First-principles data

crystal, symmetry, theory, result
monoclinic Sr5P8, "C2/m, monoclinic", HSE06, calculated band gap 1.87 eV
rhombohedral Zr2AsTe2, "R-3m, rhombohedral", r2SCAN+rVV10, "electrons per atom (filled shells, Zr 4d) 3.0; band centre from the Fermi level (filled shells, Zr 4d) -2.94 eV; electrons per atom (filled shells, As 4s) 1.5; band centre from the Fermi level (filled shells, As 4s) -11.86 eV; electrons per atom (filled shells, As 4p) 3.8; band centre from the Fermi level (filled shells, As 4p) -3.99 eV"
Y6SbAs2S3, C2/m, r2SCAN, unscreened plasma energy of free electrons 4.00 eV; least unscreened plasma energy over polarisations 3.54 eV; lowest plasmon 1.60 eV; width of clear window above plasmon 0.00 eV; sunlight absorbed by an opaque piece 55 %; daylight through a 10 nm film 66 %
triclinic C14H13AgN2O10, "P-1, triclinic", r2SCAN+rVV10 shifted to the HSE06 gap, onset of direct absorption at 1 per μm 3.60 eV; calculated onset above band gap 0.04 eV; onset of direct absorption at 10 per μm 4.59 eV; direct absorption at 589 nm 0.00 per μm; efficiency of an ideal solar cell 0.5 μm thick by direct absorption 0.7 %
tetragonal SrFeNiP2, "I-4m2, tetragonal", r2SCAN, elastic constant (C11) 179 GPa; elastic constant (C12) 24.5 GPa; elastic constant (C13) 55.2 GPa; elastic constant (C33) 96.2 GPa; elastic constant (C44) 41.4 GPa; elastic constant (C66) 52.6 GPa
tetragonal Pd12Sn3Sb, "P4/mmm, tetragonal", r2SCAN, interband ε2 (0.5 eV) 33; interband ε2 (0.75 eV) 32; interband ε2 (1 eV) 44; interband ε2 (1.25 eV) 59; interband ε2 (1.5 eV) 50; interband ε2 (2 eV) 33
monoclinic AlTeBr, "C2/m, monoclinic", r2SCAN+rVV10, mean Bader basin volume (Al) 7.2 Å³; mean Bader basin volume (Te) 50.3 Å³; mean Bader basin volume (Br) 41.8 Å³
cubic Cu5MgO8, "F-43m, cubic", r2SCAN, energy above hull 31 meV/atom; cohesive energy 4.09 eV/atom; density 5.55 g/cm³
monoclinic CuTeF6, "C2/c, monoclinic", r2SCAN, elastic constant (C44) 23.1 GPa; elastic constant (C55) 34.2 GPa; elastic constant (C66) 13.4 GPa; elastic constant (C15) 7.1 GPa; elastic constant (C25) 2.6 GPa; elastic constant (C35) 13.4 GPa
tetragonal NaPa(AsO4)2, "I-4m2, tetragonal", r2SCAN shifted to the HSE06 gap, refractive index at 589 nm (across c) 1.89; refractive index at 589 nm (along c) 2.03
hexagonal Sr2TeS, "P6_3/mmc, hexagonal", HSE06, calculated band gap 2.38 eV
TiCuZn, P4/nmm, r2SCAN, energy of formation -0.13 eV per atom
rhombohedral BiCO3, "R-3m, rhombohedral", HSE06, calculated band gap 2.44 eV
triclinic C10H6N2O4, "P-1, triclinic", r2SCAN+rVV10 shifted to the HSE06 gap, refractive index at long wavelengths 1.99; electronic permittivity 3.95; refractive index at 589 nm 2.15; birefringence at long wavelengths 0.771; birefringence at 589 nm 0.981; Abbe number 6.0
monoclinic RbCr5Te8, "C2/m, monoclinic", r2SCAN+rVV10, "sizes of spin moments (with spin-orbit coupling, Cr) 3.21 μB; sizes of spin moments (with spin-orbit coupling, Te) 0.17 μB; net spin moment (with spin-orbit coupling) 15.18 μB per formula unit"
tetragonal MoCrAl, "I4mm, tetragonal", r2SCAN, resistivity times mean free path along worst axis 35.2 ×10⁻¹⁶ Ω m²
monoclinic AgAuCl2, "C2/m, monoclinic", r2SCAN+rVV10, hole density of states mass 1.4 m_e; effective density of valence states at 300 K 4.1e+19 per cm³; distance to the next valence band 0.29 eV
tetragonal HfRh4Zn2Ga, "P4/mmm, tetragonal", r2SCAN, mean Bader charge (Hf) 1.75 e; mean Bader charge (Rh) -0.77 e; mean Bader charge (Zn) 0.37 e; mean Bader charge (Ga) 0.58 e
monoclinic Sn2OBr2, "C2/m, monoclinic", r2SCAN+rVV10, mean electron mass 0.42 electron masses
orthorhombic KYP2Se6, "P2_12_12_1, orthorhombic", r2SCAN+rVV10, hole mass (along c) 4.2 m_e; hole mass (along a) 5.8 m_e; hole mass (along b) 7.6 m_e
SrBiO(AsO4), P-1, r2SCAN, elastic constant (C11) 73.5 GPa; elastic constant (C12) 21.5 GPa; elastic constant (C13) 24.1 GPa; elastic constant (C22) 99.7 GPa; elastic constant (C23) 18.1 GPa; elastic constant (C33) 107 GPa
triclinic NaCo2As3O10, "P-1, triclinic", r2SCAN+U, distance to the next valence band of its spin 0.05 eV
tetragonal In2Se, "I4_1/amd, tetragonal", r2SCAN+rVV10, nearest neighbours (In–Se) 2.89 Å
CaPtGe2, Cmcm, r2SCAN, absorption of a small sphere in water (400 to 700 nm) 19 μm²/μm³; absorption of a small sphere in water (700 to 1350 nm) 9.1 μm²/μm³
cubic Na3AsSe4, "I-43m, cubic", HSE06, calculated band gap 1.43 eV
monoclinic NaMn(SO4)2, "C2/m, monoclinic", r2SCAN+U, mean electron mass 14.00 electron masses
Fr2RbBr3, P-3m1, r2SCAN+rVV10, electron density of states mass 0.35 m_e; effective density of conduction states at 300 K 5.2e+18 per cm³; distance to the next conduction band 1.32 eV; hole mass 5.8 m_e; hole density of states mass 17 m_e; effective density of valence states at 300 K 1.8e+21 per cm³
triclinic C14H17N3O4, "P-1, triclinic", r2SCAN+rVV10, "electrons per atom (filled shells, C 2p) 2.6; band centre from the valence band top (filled shells, C 2p) -5.21 eV; electrons per atom (filled shells, H 1s) 0.6; band centre from the valence band top (filled shells, H 1s) -5.75 eV; electrons per atom (filled shells, O 2p) 4.4; band centre from the valence band top (filled shells, O 2p) -4.35 eV"
orthorhombic CaGdCuTeSe2, "Cmcm, orthorhombic", r2SCAN+rVV10, "sizes of spin moments (with spin-orbit coupling, Gd) 6.96 μB"
tetragonal Sr2HfO4, "I4_1/acd, tetragonal", r2SCAN shifted to the HSE06 gap, onset of direct absorption at 1 per μm 5.70 eV; calculated onset above band gap 0.17 eV; onset of direct absorption at 10 per μm 6.07 eV; direct absorption at 589 nm 0.00 per μm; efficiency of an ideal solar cell 0.5 μm thick by direct absorption 0.0 %
rhombohedral Ag4Sn2Te5, "R-3m, rhombohedral", r2SCAN+rVV10, resistivity times mean free path along worst axis 71.3 ×10⁻¹⁶ Ω m²
SnTeSe4, P2/m, r2SCAN+rVV10, permittivity at 633 nm (ε1) 18; permittivity at 633 nm (ε2) 10